Computed values

Calculations on Ca$_{3}$Ga$_{2}$Ir$_{2}$ [Pbcm, #57] with r2SCAN yield a mean atomic volume of 22.0 Å^3/atom.

With r2SCAN+U, we obtain for O$_{6}$SrW$_{2}$ [C2/m, #12] (remark: the magnetic order is undecided) a net spin moment of 0.22 μB per atom.

Calculations on Ac$_{4}$Te$_{3}$Tl [I4/mmm, #139] with r2SCAN+rVV10 yield a net spin moment of 0.00 μB per atom.

Calculations on Lu2Si2O7 [C2/m] with PBEsol, at the ground state's structure yield a predicted Ce³⁺ 5d level position below the host CBM of 0.41 eV.

With r2SCAN+U+rVV10, we obtain for an O$_{14}$Pb$_{5}$Zr$_{5}$(100) slab [P1, #1] (remark: may be polar) a γ$_{surf}$ of 1.14 J/m².

With PBEsol, we obtain for a neutral vacancy on the In sublattice (VIn) in AgIn$_{2}$Sc [P4/mmm, #123] (μ_In at the In-rich limit) a defect formation energy of 1.68 eV.

Calculations on CaLu2O4 [Cmcm] with HSE06 yield a computed direct gap E$_{g}$^dir of 4.97 eV and a computed E$_{g}$ (with SOC) of 4.73 eV.

With r2SCAN, we obtain for Ni$_{4}$P$_{2}$Ti [P4$_{2}$/mnm, #136] a bulk modulus B of 208 GPa.